Computed values

Formula, Case, Theory, Remark, Result
"free-standing HfO2 slab (parent phase: polar orthorhombic Pca21, orientation: (001), cation layers: 6)", "polar axis c, at -1.5% biaxial strain, with 1 × (OH⁻ added on the positive face and H⁺ added on the negative face) per 25 Å² cell", one-shot HSE06 on r2SCAN+rVV10 orbitals and geometries, not checked against measurements; sensitive to the arrangement of H; the k-mesh can miss a band edge, "electron affinity (from the bulk band edge, polarization's positive face) 1.38 eV; electron affinity (from the bulk band edge, polarization's negative face) 1.71 eV"
a free-standing (011) film of 12 cation layers cut from monoclinic (P21/c) Hf0.5Zr0.5O2, "Hf and Zr in alternate planes, bare", one-shot HSE06 on r2SCAN+rVV10 orbitals and geometries, not checked against measurements; the k-mesh can miss a band edge, "electron affinity (from the bulk band edge, mean of both faces) 1.60 eV"
a free-standing (101) film of 8 cation layers cut from polar orthorhombic (Pca21) ZrO2, "polar axis c, with 1 × (Cl⁻ added on the positive face and H⁺ added on the negative face) per 37 Å² cell", one-shot HSE06 on r2SCAN+rVV10 orbitals and geometries, not checked against measurements; sensitive to the arrangement of H; the k-mesh can miss a band edge, "electron affinity (from the bulk band edge, polarization's positive face) 2.44 eV; electron affinity (from the bulk band edge, polarization's negative face) 1.29 eV"